formula, space group, case, method, remark, result, lab value
LaScNb₂O₈, I4̄, uniaxial [001] strain of +1.5%, PBE, doubtful, hole mass (harmonic mean over directions) 1.730 m_e, -
YLuO₃, R3c, uniaxial [112̄0] strain of -1.5%, PBEsol, -, "energy relative to the unstrained cell 1.854 meV/atom; uniaxial stress, positive in tension -2.774 GPa", -
GeSSe, P1, -, PBEsol, -, lattice constant a 6.110 Å; lattice constant b 6.200 Å; lattice constant c 8.073 Å; density 4.029 g/cm³; mean distance to the nearest neighbour 2.285 Å, GeSSe (α): density 4 g/cm³
Li₄Ti₅Mn₃O₁₆, Cm, -, r²SCAN, -, net moment 0.18 μB per atom, -